Relaxed structures from a DFT study of Sb on In's site in InP (F-43m)

They can include metastable forms and reference structures, such as a clean host or a free molecule. Learned potentials proposed many of the starting structures, and made any amorphous part.

A periodic cell (In127P128Sb, charge +2), relaxed in r2SCAN:
256
Lattice="-11.8135 11.8135 11.8135 11.8135 -11.8135 11.8135 11.8135 11.8135 -11.8135" pbc="T T T"
In 11.808 8.865 -8.86
P 7.383 7.381 -7.382
P 13.287 7.386 -7.387
P 10.33 10.344 -7.382
In 5.911 5.907 -5.902
In 8.855 8.862 -5.91
P 7.389 4.429 -4.423
P 4.43 7.381 -4.429
P 10.333 7.382 -4.434
P 7.38 10.34 -4.432
P 7.369 16.239 -4.443
In 2.953 5.907 -2.953
In 14.766 5.907 -2.985
In 5.902 8.862 -2.957
In 11.797 8.876 -2.975
In 8.853 11.82 -2.959
In 5.908 2.958 -2.948
In 8.863 5.911 -2.95
In 5.902 14.771 -2.944
In 2.953 17.72 -2.921
P 7.385 1.479 -1.474
P 13.285 1.49 -1.463
P 4.427 4.429 -1.477
P 10.35 4.426 -1.463
P 16.244 4.429 -1.501
P 1.478 7.384 -1.477
P 7.378 7.382 -1.479
P 13.288 7.385 -1.501
P 4.43 10.344 -1.483
P 10.332 10.341 -1.48
P 1.478 13.287 -1.471
P 7.38 13.293 -1.479
P 4.431 16.242 -1.465
P 1.474 19.199 -1.465
In 5.908 0.005 0.005
In 2.953 2.949 -0.004
In 14.825 2.924 -0.029
In 8.851 2.958 0.005
In 17.748 5.848 -0.029
In 0.009 5.904 -0.002
In 5.896 5.91 -0.002
In 11.784 5.966 -0.029
In 2.953 8.865 -0.004
In 8.838 8.876 -0.015
In 14.707 8.889 -0.028
In -0.002 11.809 0.005
In 5.902 11.818 -0.001
In 2.95 14.765 0.011
In -0.003 17.718 0.011
P 1.475 -1.476 1.48
P 7.389 -1.47 1.476
P 19.199 -1.481 1.479
P -1.473 1.474 1.479
P 4.427 1.476 1.476
P 10.35 1.49 1.473
P 16.244 1.452 1.476
P 1.48 4.428 1.475
P 7.372 4.428 1.476
P 13.305 4.446 1.493
P -1.467 7.385 1.476
P 4.425 7.386 1.475
P 10.311 7.384 1.476
P 16.227 7.368 1.493
P 1.478 10.337 1.476
P 7.378 10.34 1.479
P 4.43 13.29 1.48
P 1.474 16.241 1.481
P -1.478 19.198 1.48
In 20.67 0.003 2.95
In 17.749 2.925 2.895
In 11.784 8.889 2.895
In 8.863 11.81 2.95
In 5.911 -2.949 2.954
In 2.953 0 2.954
In 8.863 0.003 2.958
In 14.766 -0.032 2.954
In 11.784 2.924 3.013
In 0.009 2.951 2.951
In 5.896 2.951 2.957
In -2.922 5.907 2.954
In 2.953 5.907 2.954
In 8.828 5.907 2.954
Sb 14.766 5.907 2.954
In 0.009 8.862 2.957
In 5.896 8.863 2.951
In -2.957 11.81 2.958
In 2.953 11.813 2.954
In -0.005 14.762 2.954
In 5.911 14.762 2.954
In -2.954 17.72 2.954
In 2.953 17.72 2.954
P 7.383 -4.429 4.428
P 13.287 -4.434 4.433
P 4.43 -1.476 4.428
P 10.333 -1.481 4.429
P 16.244 -1.487 4.432
P 1.478 1.476 4.431
P 7.378 1.474 4.429
P 13.288 1.452 4.432
P 19.183 1.49 4.435
P -1.467 4.429 4.432
P 4.425 4.428 4.433
P 10.311 4.429 4.432
P 16.227 4.446 4.415
P -4.406 7.384 4.432
P 1.48 7.386 4.433
P 7.372 7.385 4.432
P 13.305 7.368 4.415
P -1.473 10.34 4.429
P 4.427 10.337 4.431
P 10.35 10.323 4.435
P -4.428 13.295 4.429
P 1.475 13.289 4.428
P 7.389 13.284 4.432
P -1.478 16.243 4.428
P 4.432 16.241 4.427
In 11.808 -5.907 5.912
In 2.95 -2.951 5.897
In 8.855 -2.958 5.909
In 14.763 -2.963 5.91
In -0.002 0.005 5.903
In 5.902 -0.004 5.909
In 11.797 -0.022 5.923
In 17.715 -0.009 5.903
In 2.952 2.949 5.912
In 8.838 2.938 5.923
In 14.707 2.924 5.936
In -2.945 2.958 5.903
In 11.784 5.848 5.936
In 0.009 5.91 5.91
In 5.896 5.904 5.91
In -5.879 5.966 5.936
In -2.932 8.875 5.923
In 2.953 8.865 5.912
In 8.851 8.856 5.903
In -5.892 11.835 5.923
In 0.004 11.818 5.909
In 5.908 11.809 5.903
In -2.95 14.771 5.909
In 2.955 14.764 5.897
In -0.003 17.723 5.897
P 13.289 -7.381 7.385
P 4.431 -4.428 7.373
P 10.329 -4.429 7.391
P 1.478 -1.474 7.379
P 7.38 -1.479 7.387
P 13.291 -1.481 7.387
P -1.48 1.479 7.382
P 4.43 1.47 7.391
P 10.332 1.473 7.388
P 16.247 1.49 7.371
P 1.478 4.429 7.385
P 7.378 4.432 7.387
P 13.288 4.429 7.409
P -7.383 7.385 7.409
P -1.473 7.382 7.387
P 4.427 7.384 7.385
P 10.35 7.388 7.371
P -4.427 10.341 7.388
P 1.475 10.343 7.391
P 7.385 10.335 7.382
P 13.285 10.323 7.37
P -7.386 13.295 7.387
P -1.475 13.292 7.387
P 4.428 13.287 7.379
P 1.474 16.242 7.373
In 5.921 14.751 8.839
In 8.856 -5.911 8.864
In 5.902 -2.958 8.852
In 11.811 -2.958 8.865
In 2.948 -0.003 8.864
In 8.853 -0.006 8.867
In 14.762 0.003 8.858
In 11.797 2.938 8.883
In -0.002 2.958 8.856
In 5.902 2.952 8.865
In -2.957 5.911 8.857
In 2.953 5.907 8.861
In 8.863 5.903 8.858
In -5.892 8.876 8.882
In 0.003 8.862 8.865
In 5.908 8.856 8.856
In 11.817 8.856 8.87
In -8.856 11.81 8.857
In -2.948 11.819 8.867
In 2.957 11.817 8.864
In 8.866 11.808 8.855
In 0.003 14.771 8.852
P 10.341 -7.382 10.334
P 10.333 -1.479 10.34
P 1.478 1.482 10.335
P 7.38 1.474 10.34
P -1.484 4.429 10.331
P 4.43 4.433 10.337
P 10.333 4.432 10.342
P -4.428 7.382 10.342
P 1.475 7.381 10.337
P 7.389 7.385 10.331
P -7.386 10.34 10.342
P -1.475 10.339 10.34
P 4.428 10.332 10.335
P 10.339 10.335 10.335
P 7.387 13.286 10.334
P 7.369 -4.426 10.351
P 4.434 -1.49 10.351
In 8.881 -8.876 11.799
In 8.868 -2.958 11.818
In -0.016 0.022 11.799
In 5.902 0.009 11.818
In -2.959 2.958 11.813
In 2.95 2.964 11.812
In 8.855 2.952 11.819
In -5.905 5.91 11.824
In -0.005 5.907 11.809
In 5.911 5.907 11.81
In -8.858 8.863 11.824
In -2.95 8.862 11.818
In 2.955 8.85 11.812
In 8.864 8.856 11.813
In -11.81 11.809 11.812
In 0.003 11.805 11.818
In 5.921 11.792 11.799
P 7.408 -7.384 13.29
P 1.475 -1.452 13.29
P 7.369 -1.49 13.286
P -1.48 1.481 13.292
P 4.431 1.488 13.289
P 10.329 1.47 13.29
P -4.43 4.429 13.293
P 1.473 4.434 13.288
P 7.383 4.433 13.29
P -7.382 7.386 13.295
P -1.478 7.381 13.29
P 4.432 7.38 13.288
P 1.474 10.326 13.289
In 5.935 -2.925 14.826
In 2.953 0.032 14.767
In -0.003 2.963 14.765
In 5.908 2.963 14.77
In -2.954 5.907 14.768
In 2.953 5.907 14.768
In -0.003 8.85 14.77
In 5.908 8.85 14.765
P 4.43 -1.452 16.245
P 1.474 1.488 16.246
P -1.478 4.433 16.245
P 4.432 4.434 16.247
In 3.012 -2.924 17.75
In 0.004 0.009 17.717
In -2.95 2.952 17.717
In 2.955 2.963 17.723
In -5.905 5.904 17.711
P -1.475 1.474 19.195
P -4.428 4.432 19.193
In 0.004 2.952 20.67
P 1.475 1.47 22.144

A periodic cell (In127P128Sb, charge +1, net moment 1 μB), relaxed in r2SCAN:
256
Lattice="-11.8135 11.8135 11.8135 11.8135 -11.8135 11.8135 11.8135 11.8135 -11.8135" pbc="T T T"
In 11.814 8.86 -8.86
In 8.865 11.808 -8.862
P 7.383 7.382 -7.383
P 13.29 7.383 -7.384
P 10.338 10.336 -7.382
P 7.388 13.285 -7.378
In 5.906 5.907 -5.907
In 8.858 8.86 -5.909
In 5.906 11.807 -5.907
P 4.429 7.382 -4.43
P 10.335 7.382 -4.432
P 7.383 10.336 -4.429
P 4.434 13.285 -4.425
In 5.906 2.956 -2.952
In 2.953 5.907 -2.953
In 8.854 5.909 -2.959
In 14.766 5.906 -2.97
In 5.904 8.86 -2.955
In 11.805 8.868 -2.965
In 8.857 11.816 -2.955
In 2.95 11.808 -2.947
In 5.906 14.767 -2.946
In 2.953 17.72 -2.936
P 1.475 1.478 -1.475
P 7.382 1.476 -1.477
P 4.428 4.43 -1.477
P 10.331 4.425 -1.481
P 16.244 4.429 -1.489
P 1.477 7.383 -1.477
P 7.38 7.382 -1.478
P 13.289 7.384 -1.489
P 4.43 10.335 -1.475
P 10.335 10.338 -1.478
P 1.477 13.289 -1.474
P 7.383 13.29 -1.475
P 4.43 16.242 -1.471
P 1.475 19.198 -1.471
In 0.002 -0.002 0
In 5.906 0.001 0.003
In 14.795 2.923 -0.03
In 2.953 2.954 0.001
In 8.852 2.954 0.001
In 0.004 5.905 -0.001
In 5.902 5.908 -0.001
In 11.783 5.935 -0.03
In 2.952 8.859 0.001
In 8.848 8.868 -0.008
In -0.001 11.812 0.003
In 5.904 11.815 0
In 2.952 14.765 0.005
In -0.002 17.719 0.005
P 13.249 4.389 1.437
P 1.476 -1.477 1.478
P 7.381 -1.478 1.476
P 19.198 -1.479 1.478
P -1.475 1.475 1.478
P 4.428 1.476 1.477
P 10.331 1.472 1.472
P 16.244 1.464 1.476
P 1.477 4.43 1.477
P 7.378 4.429 1.476
P -1.472 7.384 1.476
P 4.429 7.383 1.477
P 10.323 7.384 1.476
P 1.477 10.337 1.477
P 7.38 10.338 1.478
P -1.476 13.291 1.476
P 4.43 13.29 1.478
P 1.476 16.244 1.478
P -1.477 19.197 1.478
In 17.75 2.923 2.925
In 11.783 8.89 2.924
In 5.905 -2.954 2.955
In 2.953 0 2.954
In 8.854 -0.006 2.956
In 14.766 -0.017 2.954
In 11.783 2.923 2.983
In 0.004 2.952 2.952
In 5.902 2.952 2.955
In -2.937 5.906 2.954
In 2.953 5.907 2.954
In 8.843 5.907 2.954
Sb 14.766 5.906 2.953
In 0.004 8.861 2.955
In 5.902 8.861 2.952
In -2.949 11.819 2.956
In 2.953 11.813 2.954
In 8.854 11.819 2.951
In 0 14.767 2.954
In 5.905 14.767 2.953
In -2.954 17.72 2.954
In 2.953 17.72 2.954
P 7.383 -4.43 4.43
P 13.29 -4.431 4.43
P 4.429 -1.477 4.43
P 10.334 -1.479 4.43
P 16.244 -1.482 4.432
P 1.477 1.477 4.431
P 7.38 1.475 4.43
P 13.289 1.464 4.431
P -1.472 4.429 4.431
P 4.428 4.43 4.43
P 10.323 4.429 4.431
P -4.418 7.384 4.431
P 1.477 7.383 4.43
P 7.378 7.384 4.432
P -1.475 10.338 4.429
P 4.428 10.337 4.43
P 10.331 10.341 4.435
P -4.429 13.292 4.429
P 1.476 13.29 4.429
P 7.381 13.291 4.431
P -1.478 16.243 4.429
P 4.429 16.244 4.43
P 16.283 4.389 4.471
P 13.249 7.423 4.47
In 11.813 -5.907 5.907
In 2.951 -2.952 5.903
In 8.858 -2.956 5.907
In 14.765 -2.958 5.909
In -0.001 0.002 5.905
In 5.904 -0.001 5.907
In 11.805 -0.012 5.915
In 8.848 2.945 5.915
In 14.737 2.923 5.937
In -2.947 2.954 5.907
In 2.952 2.954 5.907
In -5.878 5.936 5.937
In 0.004 5.908 5.908
In 5.902 5.905 5.908
In 11.783 5.877 5.937
In -2.943 8.868 5.915
In 2.953 8.859 5.906
In 8.853 8.859 5.907
In -5.9 11.825 5.915
In 0.002 11.815 5.907
In 5.906 11.812 5.905
In -2.953 14.769 5.907
In 2.954 14.765 5.903
In -0.002 17.721 5.903
P 7.384 -7.383 7.381
P 13.29 -7.382 7.384
P 4.43 -4.429 7.379
P 10.337 -4.429 7.382
P 1.477 -1.475 7.381
P 7.383 -1.477 7.383
P 13.291 -1.479 7.386
P -1.476 1.477 7.384
P 4.43 1.478 7.383
P 10.335 1.475 7.386
P -4.426 4.425 7.389
P 1.477 4.43 7.384
P 7.38 4.431 7.386
P 13.289 4.429 7.397
P -7.384 7.384 7.397
P -1.475 7.382 7.385
P 4.428 7.383 7.384
P 10.331 7.388 7.389
P -4.429 10.338 7.385
P 1.475 10.335 7.382
P 7.382 10.337 7.384
P -7.385 13.292 7.385
P -1.478 13.29 7.383
P 4.428 13.288 7.381
P -4.432 16.242 7.382
P 1.475 16.242 7.379
In 5.914 14.759 8.849
In 11.815 -8.86 8.859
In 8.865 -5.909 8.855
In 5.905 -2.954 8.854
In 11.813 -2.956 8.862
In 2.95 0.006 8.855
In 8.857 -0.003 8.863
In 11.805 2.945 8.872
In -0.001 2.956 8.859
In 5.904 2.954 8.862
In -2.949 5.909 8.866
In 2.953 5.907 8.861
In 8.854 5.904 8.866
In -5.9 8.868 8.872
In 0.002 8.86 8.862
In 5.906 8.858 8.859
In 11.813 8.859 8.868
In -8.859 11.819 8.866
In -2.952 11.816 8.863
In 2.955 11.808 8.855
In 8.862 11.811 8.858
In 0 14.767 8.853
P 10.339 -7.383 10.335
P 7.387 -4.425 10.332
P 4.434 -1.472 10.332
P 10.337 -1.477 10.337
P 1.477 1.479 10.336
P 7.383 1.478 10.337
P -1.476 4.429 10.339
P 4.429 4.431 10.337
P 10.335 4.431 10.34
P -4.429 7.382 10.34
P 1.476 7.382 10.337
P 7.381 7.384 10.339
P -7.385 10.338 10.34
P -1.478 10.336 10.337
P 4.428 10.334 10.336
P 10.336 10.337 10.338
P 1.471 13.285 10.332
P 7.384 13.288 10.336
In 8.871 -8.868 11.806
In 5.936 -5.936 11.784
In 8.866 -2.954 11.814
In 2.923 -2.924 11.784
In -0.009 0.012 11.806
In 5.905 0.007 11.814
In -2.956 2.956 11.814
In 2.951 2.958 11.813
In 8.858 2.953 11.817
In -5.906 5.908 11.819
In 0 5.907 11.815
In 5.906 5.906 11.815
In -8.86 8.861 11.819
In -2.953 8.86 11.816
In 2.954 8.856 11.813
In 8.861 8.858 11.814
In 0 11.806 11.814
In 5.914 11.802 11.806
P 4.47 -4.39 13.25
P 7.396 -7.384 13.29
P 1.475 -1.464 13.29
P 7.387 -1.472 13.285
P -1.479 1.479 13.292
P 4.43 1.482 13.289
P -4.431 4.43 13.292
P 1.476 4.431 13.291
P 7.383 4.431 13.291
P -7.384 7.383 13.292
P -1.478 7.382 13.291
P 4.429 7.383 13.291
P 1.475 10.332 13.29
In 5.936 -2.924 14.796
In 2.953 0.017 14.767
In -0.002 2.958 14.766
In 5.907 2.958 14.769
In -2.954 5.907 14.767
In 2.953 5.907 14.767
In -0.002 8.856 14.769
In 5.907 8.856 14.766
P 4.43 -1.464 16.244
P 1.475 1.482 16.245
P -1.478 4.431 16.244
P 4.429 4.431 16.244
In 0 0.007 17.72
In -2.953 2.953 17.718
In 2.954 2.958 17.722
In -5.906 5.905 17.716
In 2.982 -2.924 17.75
P 1.471 -1.472 19.202
P -1.477 1.477 19.197

A periodic cell (In127P128Sb), relaxed in r2SCAN:
256
Lattice="-11.8135 11.8135 11.8135 11.8135 -11.8135 11.8135 11.8135 11.8135 -11.8135" pbc="T T T"
In 11.811 8.829 -8.829
In 8.828 11.812 -8.829
P 7.384 7.384 -7.384
P 13.295 7.361 -7.361
P 10.336 10.337 -7.381
P 7.361 13.295 -7.361
In 5.907 5.907 -5.907
In 11.813 5.892 -5.892
In 8.858 8.859 -5.904
In 5.892 11.813 -5.892
P 7.387 4.432 -4.432
P 13.29 4.42 -4.42
P 4.432 7.387 -4.432
P 10.337 7.383 -4.429
P 7.382 10.337 -4.429
P 4.42 13.291 -4.42
In 5.91 2.956 -2.956
In 17.717 2.954 -2.954
In 2.956 5.911 -2.956
In 8.861 5.908 -2.952
In 14.765 5.905 -2.952
In 5.907 8.862 -2.952
In 11.813 8.86 -2.954
In 8.859 11.814 -2.954
In 5.905 14.766 -2.952
In 2.954 17.718 -2.954
In 11.812 2.947 -2.947
In 2.947 11.813 -2.947
P 1.56 1.561 -1.56
P 7.382 1.477 -1.477
P 13.292 1.474 -1.474
P 19.195 1.477 -1.477
P 10.336 4.429 -1.476
P 16.242 4.431 -1.476
P 4.452 4.452 -1.482
P 1.477 7.383 -1.477
P 7.393 7.393 -1.477
P 13.289 7.384 -1.477
P 4.429 10.337 -1.476
P 10.339 10.34 -1.479
P 1.473 13.292 -1.473
P 7.383 13.29 -1.477
P 4.43 16.243 -1.476
P 1.476 19.195 -1.477
Sb -0.001 0 0
In 5.909 0 0
In 11.813 0 0
In 17.717 0 0
In 2.984 2.985 0.002
In 8.859 2.954 0
In 14.767 2.954 0
In -0.001 5.91 0
In 5.921 5.921 0
In 11.813 5.907 0
In 2.953 8.859 0
In 8.866 8.866 0.001
In -0.001 11.814 0
In 5.906 11.814 0
In 2.953 14.768 0
In -0.001 17.717 0
P 7.382 -1.478 1.478
P 13.292 -1.474 1.474
P 19.195 -1.477 1.477
P 4.432 1.477 1.477
P 10.334 1.474 1.474
P 16.244 1.478 1.478
P 1.477 4.432 1.477
P 7.384 4.431 1.476
P 13.29 4.429 1.476
P -1.478 7.383 1.478
P 4.43 7.384 1.476
P 10.337 7.384 1.477
P 1.473 10.335 1.474
P 7.383 10.338 1.477
P -1.474 13.292 1.474
P 4.429 13.29 1.476
P 1.477 16.244 1.478
P -1.478 19.195 1.477
P 1.56 -1.56 1.561
P -1.561 1.561 1.561
In 11.812 -2.947 2.948
In 11.814 2.947 2.947
In -2.948 11.813 2.947
In 2.947 11.814 2.947
In 5.91 -2.956 2.957
In 17.717 -2.954 2.955
In 2.984 0.002 2.985
In 8.859 0 2.954
In 14.767 0 2.954
In 0.001 2.985 2.985
In 5.909 2.955 2.955
In 17.716 2.956 2.956
In -2.957 5.911 2.956
In 2.954 5.909 2.955
In 8.86 5.906 2.952
In 14.765 5.908 2.953
In -0.001 8.859 2.954
In 5.905 8.861 2.952
In 11.813 8.86 2.954
In 8.859 11.813 2.954
In 0 14.767 2.954
In 5.907 14.765 2.953
In -2.955 17.718 2.955
In 2.956 17.716 2.957
P 7.387 -4.432 4.433
P 13.29 -4.42 4.421
P 10.336 -1.476 4.43
P 16.242 -1.476 4.431
P 1.476 1.477 4.432
P 7.383 1.476 4.431
P 13.29 1.476 4.43
P 4.429 4.429 4.43
P 10.335 4.42 4.42
P 16.239 4.432 4.433
P -4.433 7.387 4.432
P 1.476 7.384 4.431
P 7.381 7.381 4.426
P 13.289 7.383 4.43
P -1.476 10.336 4.43
P 4.42 10.336 4.42
P 10.335 10.336 4.431
P -4.421 13.291 4.42
P 1.475 13.29 4.43
P 7.382 13.29 4.43
P -1.477 16.243 4.431
P 4.432 16.24 4.433
P 4.452 -1.482 4.453
P -1.482 4.452 4.453
In 5.907 -5.908 5.908
In 11.813 -5.892 5.892
In 2.956 -2.956 5.911
In 8.861 -2.952 5.908
In 14.766 -2.952 5.906
In -0.001 0 5.91
In 5.921 0.001 5.922
In 11.813 0 5.907
In -2.957 2.956 5.911
In 2.954 2.955 5.91
In 8.86 2.952 5.906
In 14.765 2.953 5.908
In -5.908 5.907 5.908
In 0 5.922 5.922
In 5.906 5.906 5.906
In 11.813 5.892 5.892
In -2.953 8.861 5.908
In 2.951 8.861 5.906
In 8.857 8.857 5.903
In -5.893 11.813 5.892
In -0.001 11.813 5.907
In 5.892 11.814 5.892
In -2.953 14.766 5.906
In 2.952 14.765 5.908
P 7.384 -7.384 7.384
P 13.295 -7.361 7.361
P 4.432 -4.432 7.388
P 10.337 -4.429 7.383
P 1.477 -1.477 7.383
P 7.393 -1.477 7.394
P 13.289 -1.477 7.384
P -1.478 1.478 7.383
P 4.43 1.476 7.385
P 10.337 1.477 7.384
P -4.433 4.432 7.388
P 1.476 4.431 7.384
P 7.381 4.426 7.382
P 13.289 4.429 7.383
P -7.385 7.384 7.384
P -1.478 7.393 7.393
P 4.426 7.381 7.381
P 10.331 7.361 7.361
P -4.43 10.337 7.383
P 1.476 10.338 7.384
P 7.361 10.332 7.361
P -7.362 13.295 7.361
P -1.478 13.289 7.384
P 4.429 13.29 7.383
In 11.811 -8.829 8.829
In 11.815 8.829 8.829
In -8.83 11.812 8.829
In 8.828 11.815 8.829
In 8.858 -5.904 8.859
In 5.907 -2.953 8.862
In 11.813 -2.954 8.86
In 2.953 0 8.86
In 8.866 0.001 8.867
In -0.001 2.954 8.86
In 5.905 2.952 8.861
In 11.813 2.954 8.86
In -2.953 5.908 8.862
In 2.951 5.906 8.861
In 8.857 5.903 8.858
In -5.905 8.859 8.859
In 0 8.866 8.867
In 5.902 8.857 8.858
In -2.955 11.813 8.86
In 2.954 11.813 8.86
P 10.336 -7.382 10.337
P 7.382 -4.429 10.337
P 4.429 -1.476 10.337
P 10.339 -1.479 10.34
P 1.473 1.474 10.335
P 7.383 1.477 10.338
P -1.476 4.43 10.337
P 4.42 4.42 10.336
P 10.335 4.431 10.336
P -4.43 7.383 10.338
P 1.476 7.384 10.338
P 7.361 7.361 10.332
P -7.382 10.336 10.337
P -1.479 10.34 10.34
P 4.43 10.336 10.336
P 10.252 10.253 10.253
In 8.828 -8.829 11.812
In 5.891 -5.892 11.813
In 8.859 -2.954 11.814
In 2.946 -2.947 11.813
In -0.001 0 11.814
In 5.906 0 11.814
In -2.948 2.947 11.813
In 2.947 2.947 11.815
In 8.859 2.954 11.814
In -5.893 5.892 11.814
In -0.001 5.907 11.814
In 5.892 5.892 11.814
In -8.83 8.829 11.812
In 8.828 8.829 11.816
In -2.955 8.86 11.814
In 2.953 8.86 11.814
P 7.361 -7.361 13.295
P 4.42 -4.42 13.291
P 1.473 -1.474 13.292
P 7.383 -1.477 13.289
P -1.474 1.474 13.293
P 4.429 1.476 13.291
P -4.421 4.42 13.291
P 1.475 4.43 13.291
P 7.382 4.429 13.29
P -7.362 7.361 13.296
P -1.478 7.384 13.29
P 4.429 7.383 13.29
In 5.905 -2.952 14.766
In 2.953 0 14.768
In 0 2.954 14.768
In 5.907 2.953 14.766
In -2.953 5.906 14.766
In 2.952 5.908 14.766
P 4.43 -1.476 16.243
P 1.477 1.478 16.244
P -1.477 4.431 16.243
P 4.432 4.432 16.24
In 2.954 -2.955 17.718
In -0.001 0 17.718
In -2.955 2.955 17.718
In 2.956 2.956 17.716
P 1.476 -1.477 19.195
P -1.478 1.477 19.195
